Calculated properties

tetragonal Na3Ag2 in No. 123 (+1.5% shear strain between [100] and [001]) was studied in GGA-PBE, where its computed band gap equals 0.00 eV. A sheet of SnBiSbTe4 (+2% uniaxial strain in its plane, at right angles to a shortest lattice vector) was studied in LAK, where its hole mass (harmonic mean over directions) equals 0.351 m_e. Within GGA-PBEsol, Ag2PbAsI in P3m1 (-0.75% biaxial strain in the (0001) plane) is found to have a volume of 26.6 Å³ per atom. Within r²SCAN, Sc4Ga3BN8 in Pm is found to have a computed band gap of 2.23 eV.